{"compound": "monoclinic Ta9Ir", "space_group": "C2/m, no. 12", "method": "PET-OMat-S (machine-learned potential)", "arithmetic mean of the Voigt and Reuss shear moduli [GPa]": 55.70, "isotropic Young's modulus in the Voigt–Reuss–Hill (VRH) scheme [GPa]": 153.1, "Poisson's ratio νH in the Hill approximation": 0.374, "polycrystalline longitudinal sound velocity [km/s]": 4.036, "S-wave velocity of the polycrystalline material [km/s]": 1.809, "θD^el [K]": 232.8}
{"compound": "tetragonal MgLa2", "space_group": "I4/mmm, no. 139", "system": "at 6 gigapascals", "method": "HSE03", "theoretical energy gap [eV]": 0.0}
{"compound": "monoclinic ZrTiTe4", "space_group": "P2/m, no. 10", "system": "ε_biax = +2.4% in the (100) plane, all other strains zero", "method": "r2SCAN+rVV10", "remark": "doubtful: the average over energy may be far from the value at the Fermi level itself, and can even change the other way", "N(E) within ~0.2 eV of EF [states/eV per atom]": 0.323}
{"compound": "In2Al3N5", "space_group": "C2/m", "system": "+2% biaxial strain in the (001) plane", "method": "hybrid DFT (HSE06)", "theoretical energy gap [eV]": 3.2}
{"compound": "triclinic C10H12P2O4", "space_group": "P-1, no. 2", "method": "HSE06+D3", "theoretical energy gap [eV]": 4.9}
{"compound": "Pb5GeO8", "space_group": "P-1", "system": "+1% biaxial strain in the (001) plane", "method": "hybrid DFT (HSE06)", "theoretical Eg (direct) [eV]": 3.378}
{"compound": "HfZr2TiN4", "space_group": "Pmmm", "method": "mBEEF", "theoretical energy gap [eV]": 0.0}
{"compound": "cubic RbFeCl3", "space_group": "Pm-3m, no. 221", "method": "PET-OMat-S (machine-learned potential)", "atomic volume [Å³/atom]": 25}
{"compound": "In3Ga4AlP8", "space_group": "Pm", "system": "+2.25% shear strain between [100] and [010]", "method": "DFT (r2SCAN)", "hole effective mass mh* harmonically averaged over directions [mₑ]": 0.242, "energy relative to the unstrained structure [meV/atom]": 1.120, "shear stress component [GPa]": 0.709}
{"compound": "orthorhombic LaTaN2O", "space_group": "Fmmm, no. 69", "method": "DFT (PBEsol)", "conduction-band effective mass [mₑ]": 0.34}
{"compound": "tetragonal Mn4CoAl5", "space_group": "P4/mmm, no. 123", "system": "biaxially strained by -0.5% in the (001) plane", "method": "DFT (r2SCAN)", "N(E) within ~0.2 eV of EF [states/eV per atom]": 0.456, "spin polarization ratio near the Fermi energy [%]": -35.09, "largest on-site spin moment [μ_B]": 2.831, "energy relative to the unstrained structure [meV/atom]": 0.487, "mean biaxial stress (tension positive) [GPa]": -1.032}
{"compound": "rhombohedral ReB3", "space_group": "R-3m, no. 166", "method": "SevenNet-0 (machine-learned potential)", "remark": "doubtful: it relaxed to a cell whose proportions differ from the given one's by over 8%", "arithmetic mean of the Voigt and Reuss shear moduli [GPa]": 99.75, "isotropic Young's modulus in the Voigt–Reuss–Hill (VRH) scheme [GPa]": 278.7, "C11 [GPa]": 493.0, "C12 [GPa]": 359.1, "C13 [GPa]": 424.6, "C33 [GPa]": 891.9}
{"compound": "trigonal InAl5As4P2", "space_group": "P3m1, no. 156", "method": "hybrid DFT (HSE06)", "theoretical Eg (direct) [eV]": 2.451}
{"compound": "tetragonal In2GaBN4", "space_group": "I-42m, no. 121", "method": "DFT (r2SCAN)", "E_f [eV/atom]": -0.2}
{"compound": "CuMnO2", "space_group": "P-1", "system": "-2% biaxial strain in the (001) plane", "method": "DFT (r2SCAN)", "conduction-band effective mass [mₑ]": 0.97}
{"compound": "trigonal Cd6SSe4Te", "space_group": "P3m1, no. 156", "method": "Stillinger-Weber (force field)", "frequency of the lowest Γ-point optical mode (negative values denote imaginary frequencies) [1/cm]": 32.70}
{"compound": "hexagonal PtNi6Ge", "space_group": "P-6m2, no. 187", "system": "ferromagnetic", "method": "DFT (LDA)", "remark": "doubtful: it includes the strain energy of another functional's geometry", "E_f [eV/atom]": -0.2}
{"compound": "monoclinic CrIBr2", "space_group": "C2, no. 5", "system": "(100)-layered antiferromagnetic order", "method": "DFT (r2SCAN)", "remark": "doubtful: it includes the strain energy of another functional's geometry", "total energy with respect to the ferromagnetically initialized calculation [meV per Cr atom]": 15.28}
{"compound": "orthorhombic PbSiGe2", "space_group": "Pmm2, no. 25", "method": "MACE-MPA-0 (machine-learned potential)", "frequency of the lowest Γ-point optical mode (negative values denote imaginary frequencies) [1/cm]": 39.87}
{"compound": "tetragonal Sc5SiTe4", "space_group": "I4/m, no. 87", "system": "biaxially strained by +3% in the (001) plane", "method": "DFT (r2SCAN)", "N(E) within ~0.2 eV of EF [states/eV per atom]": 0.610, "energy relative to the unstrained structure [meV/atom]": 16.33, "mean biaxial stress (tension positive) [GPa]": 3.190}
{"compound": "famatinite-type Cu3AsSe4", "system": "biaxially strained by +1.5% in the (110) plane", "method": "DFT (r2SCAN)", "relative change in the (110) interplanar spacing [%]": -1.306}
{"compound": "rhombohedral BiGa2FeO6", "space_group": "R3, no. 146", "system": "lattice fixed to that of BiIn2FeO6", "method": "DFT (r2SCAN)", "C11 [GPa]": 72.05, "C12 [GPa]": 64.92, "C13 [GPa]": -24.36, "C33 [GPa]": -222.3, "C44 [GPa]": -2.24, "largest on-site spin moment [μ_B]": 3.945}
{"compound": "triclinic C6H6GaIO2", "space_group": "P-1, no. 2", "method": "rVV10", "remark": "without LO-TO splitting", "highest-frequency Γ mode without LO–TO splitting [1/cm]": 3207}
{"compound": "ZrRuFeAl", "space_group": "F-43m", "method": "DFT (LDA)", "E_f [eV/atom]": -0.5}
{"compound": "trigonal Co2NiAg3", "space_group": "P3m1, no. 156", "method": "DFT (PBEsol)", "remark": "doubtful", "magneto-crystalline anisotropy energy per atom (positive values indicate an easy axis) [meV/atom]": 0.072, "K_MCA (> 0 for an easy axis) [MJ/m³]": 0.847}
{"compound": "K3AsP2", "space_group": "C2/c", "system": "+0.8% uniaxial strain along [100]", "method": "DFT (PBEsol)", "remark": "doubtful", "hole effective mass mh* harmonically averaged over directions [mₑ]": 2.583}
{"compound": "tetragonal Pb5Bi2OSe", "space_group": "P4/mmm, no. 123", "method": "MACE-MPA-0 (machine-learned potential)", "frequency of the lowest Γ-point optical mode (negative values denote imaginary frequencies) [1/cm]": -129.5}
{"compound": "Pb5STe4", "space_group": "R-3m", "system": "+2.25% biaxial strain in the (11-20) plane, other dimensions held", "method": "vdW-DF-cx", "theoretical energy gap [eV]": 0.7}
{"compound": "tetragonal VAu", "space_group": "P4/mmm, no. 123", "method": "TM", "net spin moment [μB/atom]": 0.0}
{"compound": "orthorhombic PrBr3", "space_group": "Cmcm, no. 63", "method": "rev-vdW-DF2", "ρ [g/cm^3]": 5.315, "mean NN distance [Å]": 2.968, "a [Å]": 4.126, "b [Å]": 12.57, "lattice parameter c [Å]": 9.167, "average distance from the Pr site to its 8 nearest neighbors [Å]": 3.027, "expt.": "PrBr3 (P63/m): density = 5.28 g/cm³"}
{"compound": "tetragonal Sc2Cu2Ga", "space_group": "P4/mbm, no. 127", "system": "uniaxially strained by +1.2% along [110]", "method": "PET-OMat-S (machine-learned potential)", "atomic volume [Å³/atom]": 17}
{"compound": "rhombohedral Ga4TeSe3", "space_group": "R3m, no. 160", "method": "B1WC", "remark": "doubtful: it includes the strain energy of another functional's geometry", "configurational energy (Pm ordering taken as zero) [meV/atom]": -4.776}